Crystal  Symmetry  Case  Functional  Result
LiNiSSe  P3m1  (11-20) face, 3.5 Å thick layer  PBE  average DOS within approximately ±0.2 eV of the Fermi level 0.626 states/eV per atom
NbMoSe4  Pmmn  sheet, 4 layers  r2SCAN  average DOS within approximately ±0.2 eV of the Fermi level 0.540 states/eV per atom
CNZr₂  P4/mmm  -  WC  average DOS within approximately ±0.2 eV of the Fermi level 0.255 states/eV per atom; avg. Fermi velocity vF 7.886 10⁵ m/s
tetragonal CsO₂  I4/mmm  (001) face, 17.9 Å thick layer  PBE+D3(BJ)  average DOS within approximately ±0.2 eV of the Fermi level 2.187 states/eV per atom
Ba2TiNbS6  P-3m1  (10-10) surface, 5.8 Å film  LDA  average DOS within approximately ±0.2 eV of the Fermi level 0.115 states/eV per atom
AlMn₃Zn₂  P4/mmm  (110) face, 3.9 Å thick layer  PBE  average DOS within approximately ±0.2 eV of the Fermi level 0.878 states/eV per atom; degree of spin polarisation around EF -55.99 %; largest local magnetic moment (spin contribution) 3.721 μ_B
HfRu  -  (110)-oriented film, approx. thickness 9 Å, Ti instead of the outermost Hf  vdW-DF-cx  average DOS within approximately ±0.2 eV of the Fermi level 0.771 states/eV per atom
CSZr₂ MAX phase  -  (11-20) face, 6.8 Å thick layer  LDA  average DOS within approximately ±0.2 eV of the Fermi level 0.541 states/eV per atom